boron nitride [No. 216], substitutional cobalt on the boron site, charge state 0, 2 unpaired spins | GGA-PBEsol (remark: rough, as its electronic state depends on the k-points; the force constants are rough; sensitive to a small gap between the defect's levels) | Co self-force constant along the softest principal axis: 23.3 eV/Å² | on-site force constant of Co along the intermediate principal axis: 36.5 eV/Å² | on-site force constant of Co along the stiffest direction: 37.3 eV/Å²